{"formula": "bare Mo(110)", "case": "reaction HfCl4 → HfCl3* + Cl* at a full inhibitor layer of butylphosphonic acid (bound by BuPO3H2 → PC4H10O3* + ½ H2; 5.9 per nm²), 1.54 nm² cell, gas at 10 Pa", "xc": "transition-state theory on r2SCAN+rVV10", "remark": "not checked against measurements; a higher saddle may lie on the way; a product has no bond to the surface, and might desorb; an inhibitor lifts off the surface, over an unknown barrier; from a constrained structure, not a true saddle; includes a rearrangement of the surface; the inhibitors move aside, over an unknown barrier; the top may be a constrained point on the way into the layer; with estimated vibrations", "log kb (base 10, backward reaction, s⁻¹) at 250 °C": 1.0}
{"formula": "bare (0001) face of ruthenium", "case": "reaction Ru(tmm)(CO)3 → C7H5O3Ru* + H* (by C-H scission; Ru(tmm)(CO)3 = tricarbonyl(trimethylenemethane)ruthenium), 1.01 nm² cell", "xc": "RPBE//r2SCAN+rVV10", "remark": "r2SCAN+rVV10 missed its lab check on barriers; the adsorbed molecule has a nearly broken bond", "energy barrier with respect to the adsorbed state [eV]": 0.47}